Calculated properties

| Crystal | Symmetry | System | Theory | Remark | Result |
|---|---|---|---|---|---|
| hexagonal AsLi3 | #194 | (10-11) slab, top layer Li, then 2 Li, from the bulk band edges | r2SCAN | - | IP 3.04 eV |
| LaY0.75In0.25O3 | Pnma | random alloy | r2SCAN | - | mean nearest-neighbor Y–O bond distance 2.26 Å; mean nearest-neighbor In–O bond distance 2.20 Å |
| GaV2O5 | C2/c | (001) surface, ending in half a plane of V over O, from the bulk band edges | r2SCAN+U | - | IP 4.90 eV |
| orthorhombic CN2OSn2 | #56 | vacancy on the Sn sublattice (VSn) | r2SCAN with HSE06 band edges | - | E(0/-) - E_VBM 0.01 eV; E_CBM - E(0/-) 1.98 eV; E(-/2-) - E_VBM 0.05 eV; E_CBM - E(-/2-) 1.95 eV |
| orthorhombic Ca3N3Nb | #63 | neutral vacancy on the Ca sublattice (VCa), Wyckoff position 4c at (0, 0.11, 0.25), Ca-rich limit | r2SCAN | - | ΔEf without atomic relaxation 4.94 eV |
| orthorhombic B4Mo2NbW | #38 | (102) slab, top layer Nb, then 2 B | r2SCAN | - | work function 4.22 eV |
| CaGeO3 wollastonite | P-1 | Ge on Ca's site, site 2i at 0.26 0.43 0.71 | HSE06 | further charges may be stable | E(2+/0) - E_VBM 2.65 eV; E_CBM - E(2+/0) 2.84 eV |
| monoclinic Al2GaN3 | #9 | Fe incorporated on the Ga sublattice (FeGa), under the most favorable growth conditions for the defect | r2SCAN with HSE06 band edges | - | formation energy at the VBM for charge state +3 0.29 eV; formation energy at the VBM for charge state +2 0.20 eV; formation energy at the VBM for charge state +1 0.53 eV; formation energy at the VBM for charge state 0 1.42 eV; formation energy at the VBM for charge state -1 5.03 eV; formation energy at the VBM for charge state -2 10.36 eV |